Simulation summary

| Crystal | Symmetry | Functional | Bulk modulus B [GPa] |
|---|---|---|---|
| ErMn6Ge6 (erbium manganese germanide) | P6/mmm, #191 | DFT-r2SCAN | 135 |
| K2ZnBr4 | P21 | r²SCAN+rVV10 | 14 |
| Y2Ni3CuP4 (yttrium nickel copper phosphide) | P-4m2, #115 | DFT-r2SCAN | 145 |
| intermetallic Mg2Cu2Ga | Immm, #71 | DFT-r2SCAN | 80 |
| intermetallic Ca2Ag7Al3 | P2/m, #10 | DFT-r2SCAN | 78 |
| PrCo3Ga2 | P6/mmm | DFT-r2SCAN | 118 |
| K2Cr2US6 (potassium chromium uranium sulfide) | C2/m, #12 | DFT-r2SCAN | 43 |
| MgZr(PO4)2·4H2O | P-1, #2 | DFT-r2SCAN | 44 |
| intermetallic YRhInAl4 | P4/mmm, #123 | DFT-r2SCAN | 98 |
| Ti2NiP5 | Pnma | DFT-r2SCAN | 144 |
| intermetallic HfZrNiRh | F-43m, #216 | DFT-r2SCAN | 165 |
| intermetallic Pd2MnIn | Fm-3m, #225 | DFT-r2SCAN | 137 |